RPBE ΔSCF on r²SCAN+rVV10 geometries gives a surface Co atom (bonded to 9 Co, and to 2 Si of the adsorbate; 0.1 Å above the adsorbate-free surface's top heavy atom) beside intact adsorbed Si2H6 on clean Co(0001) surface (adsorbate coverage of 1.19 per nm²) (remark: its lab check passed, but had no case like this; partly dissociated, with a bond stretched by over 18%; its calibration, in a metal, may not carry over; at best metastable, as a reacted form is lower; about the mean of a spin-split line) a core-level Co 2p3/2 binding energy (from the Fermi level, calibrated to one measured line) of 778.36 eV.